Calculated properties

PBEsol on HSE06 geometries predicts that a scandium substitutional on silicon neighboring a boron substitutional on carbon in 4H-SiC in P63mc (4H polytype, charge -1, spin 1/2, on the hexagonal site of C and the quasi-cubic site of Si, about Cs symmetry, nucleus: Si with 4 C at 1.88 to 1.89 Å, 3.28 Å from the atom with the most spin) has an integrated spin magnetization in the atom's Voronoi volume of 0.003 electrons.
PBEsol on HSE06 geometries predicts that a magnesium substitutional on hafnium neighboring a fluorine substitutional on oxygen in HfO2 in Pca21 (charge 0, spin 1/2, on the O site with 3 Hf at a mean 2.10 Å, about C1 symmetry, nucleus: Hf with 7 O at 2.02 to 2.24 Å, 2.24 Å from the atom with the most spin) (remark: this charge is never the stable one; the electron may be partly the host's own) has an integrated spin magnetization in the atom's Voronoi volume of -0.008 electrons.
PBEsol on HSE06 geometries predicts that the cobalt interstitial neighboring substitutional zinc in Si-I (charge 0, spin 1/2, about Cs symmetry, nucleus: Si with 3 Si at 2.33 to 2.37 Å, 1 Zn at 2.44 Å and 1 Co at 2.64 Å, 2.64 Å from the atom with the most spin, mean of 2 alike) (remark: the ground state is unsure; may be spin-contaminated) has an integrated spin magnetization in the atom's Voronoi volume of 0.044 electrons.
r²SCAN on HSE06 geometries gives the hydrogen interstitial neighboring a boron substitutional on indium in zinc-blende InP (charge 0, spin 1/2, about C3v symmetry, nucleus: In with 4 P at 2.54 to 2.55 Å, 2.54 Å from the atom with the most spin, mean of 3 alike) (remark: this charge is never the stable one) an integrated spin magnetization in the atom's Voronoi volume of 0.004 electrons.
r²SCAN on HSE06 geometries predicts that the oxygen vacancy neighboring a fluorine substitutional on oxygen in hexagonal La2O3 (charge -3, spin 1, on the O site with 6 La at a mean 2.73 Å and the O site with 4 La at a mean 2.39 Å, about C1 symmetry, nucleus: O with 4 La at 2.36 to 2.45 Å, 5.97 Å from the atom with the most spin) (remark: the ground state is unsure) has an integrated spin magnetization in the atom's Voronoi volume of 0.006 electrons.
hybrid DFT (HSE06) predicts that a scandium substitutional on zirconium neighboring a chlorine substitutional on oxygen in monoclinic ZrO2 in P21/c (charge +1, spin 1/2, on the O site with 3 Zr at a mean 2.09 Å, about C1 symmetry, nucleus: Sc with 6 O at 2.01 to 2.30 Å and 1 Cl at 2.41 Å, part of the defect, 2.3 Å from the atom with the most spin) (remark: this charge is never the stable one) has an integrated spin magnetization in the atom's Voronoi volume of -0.007 electrons, a site-projected net spin of s character (PAW sphere) of -0.001 electrons, a local p-channel spin population (PAW-sphere projection) of -0.001 electrons and a d-orbital spin population in the atom's PAW sphere of -0.006 electrons.
DD-PBE0 on HSE06 geometries predicts that Al on Si's site next to Ti on Si's site in β-Si3N4 in P63/m (charge 0, spin 1/2, about C1 symmetry, nucleus: Si with 4 N at 1.73 to 1.74 Å, 3.34 Å from the atom with the most spin) has an integrated spin magnetization in the atom's Voronoi volume of 0.000 electrons.
r²SCAN on HSE06 geometries predicts that Sn on Ge's site next to interstitial H in zinc-blende SiGe in F-43m (an ordered alloy, charge 0, spin 1/2, about C3v symmetry, nucleus: Ge with 4 Si at 2.39 to 2.41 Å and 1 H at 2.74 Å, 3.88 Å from the atom with the most spin, mean of 3 alike) (remark: this charge is never the stable one; sensitive to the k-mesh) has an integrated spin magnetization in the atom's Voronoi volume of 0.029 electrons.
r²SCAN on HSE06 geometries predicts that Ga on As's site next to Ga on As's site in zinc-blende GaAs in F-43m (charge -1, spin 1/2, about C1 symmetry, nucleus: Ga with 3 As at 2.45 to 2.53 Å and 1 Ga at 2.54 Å, 2.54 Å from the atom with the most spin) (remark: sensitive to the k-mesh) has an integrated spin magnetization in the atom's Voronoi volume of 0.038 electrons.
hybrid DFT (HSE06) predicts that a tungsten substitutional on hafnium neighboring a fluorine substitutional on oxygen in ordered Hf0.5Zr0.5O2 in Pc (polar orthorhombic phase, Hf and Zr in alternate (001) planes, charge +1, spin 1, on the O site with 2 Hf and 1 Zr at a mean 2.11 Å, about C1 symmetry, nucleus: Hf with 7 O at 2.05 to 2.26 Å, 3.48 Å from the atom with the most spin) has an integrated spin magnetization in the atom's Voronoi volume of 0.004 electrons and a d-orbital spin population in the atom's PAW sphere of 0.003 electrons.
PBEsol on HSE06 geometries predicts that Ta on Sn's site next to a vacancy of Sn in rutile SnO2 in P42/mnm (charge -2, spin 1/2, about C1 symmetry, nucleus: Sn with 6 O at 2.02 to 2.08 Å, 2.07 Å from the atom with the most spin) has an integrated spin magnetization in the atom's Voronoi volume of -0.006 electrons.